Computed values

compound, case, theory, remark, "log10(r_net / s⁻¹) per site at 350 °C, competing reactions neglected"
a-HfO2 with an OH site density of 6.7 sites/nm², "reaction O-H* + HfCp2Me2 → O-Hf(C5H5)2Me* + CH4 (HfCp2Me2 = bis(cyclopentadienyl)dimethylhafnium) at a full inhibitor layer of butanethiol (bound by BuSH + OH* → C4H9S* + H2O; 3.3 per nm²), less one molecule per cell,, 1.19 nm² cell, gas at 10 Pa", transition-state theory on optB88-vdW//r2SCAN+rVV10, "not checked against measurements; from a constrained structure, not a true saddle; one patch of a glass that a learned potential made; the top may be a constrained point on the way into the layer; with estimated vibrations", 1.7